Calculated properties

Ba4Ge5Si2 (space group P2/m) by r2SCAN meta-GGA → absorption cross section per particle volume (C_abs/V) for a small sphere immersed in water, 400 to 700 nm 15 μm²/μm³, absorption cross section per particle volume (C_abs/V) for a small sphere immersed in water, 700 to 1350 nm 7.6 μm²/μm³
V4Cr2Ga (space group R-3m) by r2SCAN meta-GGA → absorption cross section per particle volume (C_abs/V) for a small sphere immersed in water, 400 to 700 nm 8.9 μm²/μm³, absorption cross section per particle volume (C_abs/V) for a small sphere immersed in water, 700 to 1350 nm 4.0 μm²/μm³
intermetallic CaRuGa5 (space group P4/mmm) by r2SCAN meta-GGA → absorption cross section per particle volume (C_abs/V) for a small sphere immersed in water, 400 to 700 nm 13 μm²/μm³, absorption cross section per particle volume (C_abs/V) for a small sphere immersed in water, 700 to 1350 nm 4.5 μm²/μm³
intermetallic La2MgPt4Sn3 (space group P-4m2) by r2SCAN meta-GGA → absorption cross section per particle volume (C_abs/V) for a small sphere immersed in water, 400 to 700 nm 22 μm²/μm³, absorption cross section per particle volume (C_abs/V) for a small sphere immersed in water, 700 to 1350 nm 7.5 μm²/μm³
copper cobalt oxide (Cu2CoO4) (space group Fd-3m) by r2SCAN+U → absorption cross section per particle volume (C_abs/V) for a small sphere immersed in water, 400 to 700 nm 19 μm²/μm³, absorption cross section per particle volume (C_abs/V) for a small sphere immersed in water, 700 to 1350 nm 2.0 μm²/μm³
Ir2Pt (space group Immm) by r2SCAN meta-GGA → absorption cross section per particle volume (C_abs/V) for a small sphere immersed in water, 400 to 700 nm 7.5 μm²/μm³, absorption cross section per particle volume (C_abs/V) for a small sphere immersed in water, 700 to 1350 nm 1.8 μm²/μm³
cobalt germanide (Co3Ge) (space group Pm-3m) by r2SCAN meta-GGA → absorption cross section per particle volume (C_abs/V) for a small sphere immersed in water, 400 to 700 nm 18 μm²/μm³, absorption cross section per particle volume (C_abs/V) for a small sphere immersed in water, 700 to 1350 nm 5.6 μm²/μm³
Hf4C2TeS (space group P-6m2) by r2SCAN meta-GGA → absorption cross section per particle volume (C_abs/V) for a small sphere immersed in water, 400 to 700 nm 20 μm²/μm³, absorption cross section per particle volume (C_abs/V) for a small sphere immersed in water, 700 to 1350 nm 5.2 μm²/μm³
intermetallic Mg5Pd (space group Pmma) by r2SCAN meta-GGA → absorption cross section per particle volume (C_abs/V) for a small sphere immersed in water, 400 to 700 nm 11 μm²/μm³, absorption cross section per particle volume (C_abs/V) for a small sphere immersed in water, 700 to 1350 nm 2.3 μm²/μm³
intermetallic SrRh2Ga2 (space group Fddd) by r2SCAN meta-GGA → absorption cross section per particle volume (C_abs/V) for a small sphere immersed in water, 400 to 700 nm 19 μm²/μm³, absorption cross section per particle volume (C_abs/V) for a small sphere immersed in water, 700 to 1350 nm 5.0 μm²/μm³
lanthanum scandium hafnium arsenide (La2ScHfAs4) (space group P2/m) by r2SCAN meta-GGA → absorption cross section per particle volume (C_abs/V) for a small sphere immersed in water, 400 to 700 nm 11 μm²/μm³, absorption cross section per particle volume (C_abs/V) for a small sphere immersed in water, 700 to 1350 nm 4.8 μm²/μm³
lanthanum palladium zinc silicide (LaPdZn2Si) (space group Imm2) by r2SCAN meta-GGA → absorption cross section per particle volume (C_abs/V) for a small sphere immersed in water, 400 to 700 nm 22 μm²/μm³, absorption cross section per particle volume (C_abs/V) for a small sphere immersed in water, 700 to 1350 nm 5.5 μm²/μm³
zirconium zinc boride (Zr2ZnB2) (space group Cmmm) by r2SCAN meta-GGA → absorption cross section per particle volume (C_abs/V) for a small sphere immersed in water, 400 to 700 nm 12 μm²/μm³, absorption cross section per particle volume (C_abs/V) for a small sphere immersed in water, 700 to 1350 nm 5.5 μm²/μm³
intermetallic Pd3Au3Al (space group Cmmm) by r2SCAN meta-GGA → absorption cross section per particle volume (C_abs/V) for a small sphere immersed in water, 400 to 700 nm 21 μm²/μm³, absorption cross section per particle volume (C_abs/V) for a small sphere immersed in water, 700 to 1350 nm 5.7 μm²/μm³
TiNbMn2 (space group P4/mmm) by r2SCAN meta-GGA → absorption cross section per particle volume (C_abs/V) for a small sphere immersed in water, 400 to 700 nm 7.2 μm²/μm³, absorption cross section per particle volume (C_abs/V) for a small sphere immersed in water, 700 to 1350 nm 5.0 μm²/μm³
intermetallic Mg2Pd3Au4 (space group C2/m) by r2SCAN meta-GGA → absorption cross section per particle volume (C_abs/V) for a small sphere immersed in water, 400 to 700 nm 23 μm²/μm³, absorption cross section per particle volume (C_abs/V) for a small sphere immersed in water, 700 to 1350 nm 5.1 μm²/μm³
Ag2ZnIn2 (space group C2/c) by r2SCAN meta-GGA → absorption cross section per particle volume (C_abs/V) for a small sphere immersed in water, 400 to 700 nm 8.1 μm²/μm³, absorption cross section per particle volume (C_abs/V) for a small sphere immersed in water, 700 to 1350 nm 1.9 μm²/μm³
LaRhPtGe2 (space group P4/nmm) by r2SCAN meta-GGA → absorption cross section per particle volume (C_abs/V) for a small sphere immersed in water, 400 to 700 nm 18 μm²/μm³, absorption cross section per particle volume (C_abs/V) for a small sphere immersed in water, 700 to 1350 nm 6.0 μm²/μm³
intermetallic La2Au3Al4Sn (space group P-4m2) by r2SCAN meta-GGA → absorption cross section per particle volume (C_abs/V) for a small sphere immersed in water, 400 to 700 nm 15 μm²/μm³, absorption cross section per particle volume (C_abs/V) for a small sphere immersed in water, 700 to 1350 nm 6.3 μm²/μm³
Sn3SeS3 (space group P21/m) by r2SCAN+rVV10 → absorption cross section per particle volume (C_abs/V) for a small sphere immersed in water, 400 to 700 nm 6.8 μm²/μm³, absorption cross section per particle volume (C_abs/V) for a small sphere immersed in water, 700 to 1350 nm 1.6 μm²/μm³
Zr3Tc2Cu (space group P4/mmm) by r2SCAN meta-GGA → absorption cross section per particle volume (C_abs/V) for a small sphere immersed in water, 400 to 700 nm 9.3 μm²/μm³, absorption cross section per particle volume (C_abs/V) for a small sphere immersed in water, 700 to 1350 nm 5.8 μm²/μm³
yttrium copper telluride (Y6CuTe5) (space group C2/m) by r2SCAN+rVV10 → absorption cross section per particle volume (C_abs/V) for a small sphere immersed in water, 400 to 700 nm 13 μm²/μm³, absorption cross section per particle volume (C_abs/V) for a small sphere immersed in water, 700 to 1350 nm 12 μm²/μm³
intermetallic PdPt5Ga2 (space group Pbam) by r2SCAN meta-GGA → absorption cross section per particle volume (C_abs/V) for a small sphere immersed in water, 400 to 700 nm 9.8 μm²/μm³, absorption cross section per particle volume (C_abs/V) for a small sphere immersed in water, 700 to 1350 nm 3.4 μm²/μm³
nickel titanium telluride (NiTiTe2) (space group Cmce) by r2SCAN+rVV10 → absorption cross section per particle volume (C_abs/V) for a small sphere immersed in water, 400 to 700 nm 13 μm²/μm³, absorption cross section per particle volume (C_abs/V) for a small sphere immersed in water, 700 to 1350 nm 5.0 μm²/μm³